Calculated properties

- Ni$_{6}$InSn in P4/mmm, neutral point defect V$_\text{In}$, 32-site supercell: DFT (LDA) electronic DOS in a window of about ±0.4 eV centered on the Fermi energy 1.246 states/eV per atom, spin polarisation near the Fermi level -21.58 %, highest spin moment of any atom 0.307 μ_B
- Au$_{5}$Ag in P$\bar{6}$m2: DFT (LDA) (remark: doubtful) electronic DOS in a window of about ±0.4 eV centered on the Fermi energy 0.297 states/eV per atom
- NbMo3S2Se6 in Cm, neutral S-on-Se antisite (site 2 of 6), 24-atom cell: mBEEF electronic DOS in a window of about ±0.4 eV centered on the Fermi energy 0.299 states/eV per atom
- In3AlN2As2 in Cm: HISS electronic DOS in a window of about ±0.4 eV centered on the Fermi energy 0.054 states/eV per atom